crystal & case & functional & remark & result \\
\hline
Sr/Hf co-substituted wurtzite AlN with cation-site fractions of 8.33% Sr and 8.33% Hf & cell and ions relaxed to zero stress, single Al40Sr4Hf4N48 SQS cell & r2SCAN & - & basal-plane static dielectric constant at fixed strain 9.12; clamped static relative permittivity along the c axis 11.54 \\
amorphous Si3N4 with 4.3 NH2 and 4.3 NH per nm² & surface N atom (bonded to H and 2 Si, and to Hf of the adsorbate; donating an H bond to N; 2.1 Å below the adsorbate-free surface's top heavy atom) beside the adsorbed product of the step N-H* + Hf(NMe2)4 → N-Hf(NMe2)3* + HNMe2, coverage 0.86 per nm² & HSE06 ΔSCF on r2SCAN+rVV10 geometries & its lab check passed, but had no case like this; one small patch, and a learned potential made the glass; the surface is metastable, as it has a lower form; the product may have lower forms & N 1s binding energy (referenced to the vacuum level of the adsorbate-free surface, calibrated to one measured line) 402.27 eV; nitrogen 1s core-electron binding energy shift (ΔCEBE) from the same level in the substrate 1.19 eV \\